Computed values

compound, system, method, remark, result
"threefold-coordinated Si atom (two Si neighbors, one O neighbor, one dangling bond) near the substrate interface in Si(001)/SiO2/HfO2 model 2", "0.5 Å into the Si from interface 4, the lower (001) face of Si against SiO2, total charge 0, reaction: Si• + H2 → Si-H + H", r²SCAN, "one path at one site in one model; the released atom ends up bonded, not free; the same calculation in HSE06 missed its lab check", "Ea (forward) 0.87 eV; back-reaction barrier, Eb,rev 1.11 eV; EFS − EIS -0.24 eV"
Ge(111) surface with Cl termination, "reaction H2(g) + Cl* → H* + HCl(g) (exchange with a surface group; the two bonds swap partners) at a surface Ge atom, A = 1.25 nm² per surface cell", HSE06-D3(BJ)//r2SCAN+rVV10 with a ωB97M-V cluster correction, not checked against measurements, Ea (relative to the adsorbed state) 2.31 eV; apparent activation energy (TS relative to the separated reactants) 2.27 eV; ΔE‡_rev (adsorbed products) 1.98 eV
"N(CH3)3 on Ni-terminated δ-Ni2Si(100), axes b < a < c", -, rev-vdW-DF2, -, "adsorption zero-point energy difference, adsorbed minus free state 0.07 eV; sum of net atomic Bader charges over the adsorbate 0.10 e; adsorption-induced work function change at a coverage of one adsorbate per 1.05 nm² -1.01 eV; highest harmonic vibrational frequency of the adsorbate 3044 cm⁻¹"
"freestanding HfO2 membrane with (001) faces and 6 cation layers, derived from the monoclinic P21/c polymorph", HF uptake: 2 per 26 Å² per face, PBEsol on r2SCAN+rVV10 geometries, not checked against measurements; sensitive to the arrangement of H, absolute difference in E_vac between the top and bottom surfaces 0.55 eV
Cl at a Σ = 7 (321)[-111] symmetric tilt boundary in BCC Mo, areal solute density 1/0.93 nm⁻², PBEsol, only its sign in r2SCAN was checked against measurements, "change in Griffith work of interfacial separation per solute atom (Rice-Wang, negative if embrittling), solute kept at the site where cleavage finds it -3.59 eV"
H at the Σ7 (321)[-111] symmetric tilt grain boundary in fcc Rh, "interstitial, 3.7 solute atoms per nm²", r²SCAN, -, "min. H-Rh interatomic distance, d_min 1.79 Å; Bader-analysis charge state of the hydrogen solute (negative = electrons gained) -0.10 e; grain boundary expansion relative to the clean boundary, measured along the boundary normal 0.08 Å"
O vacancy near the interface of SiO2 on Si-strained Si0.75Ge0.25(110), "z = 0.6 Å into a-SiO2 (z = 0 at interface 2), bonding neighbors: 2 Si", HSE06, one site in one model; one charge is only metastable; not converged with the cell's size; this method missed its lab check, "E(+2/+1) − EV, with EV of Si0.75Ge0.25 -0.22 eV; distance below the Si0.75Ge0.25 CBM of the Fermi level at which charge states +2 and +1 have equal formation energy 1.11 eV; ε(+2/+1) − E_VBM, a-SiO2 3.65 eV; thermodynamic transition level (+2/+1), energy below the conduction band minimum of amorphous SiO2 3.82 eV; E(+2/0) − EV, with EV of Si0.75Ge0.25 -1.51 eV; distance below the Si0.75Ge0.25 CBM of the Fermi level at which charge states +2 and 0 have equal formation energy 2.40 eV"
gaseous AsCl2(NEtMe), name: dichloro(ethylmethylamino)arsine, CCSD(T)//ωB97X-D3(BJ), not checked against measurements; the ion is at best metastable, adiabatic ionization energy (AIE) 8.41 eV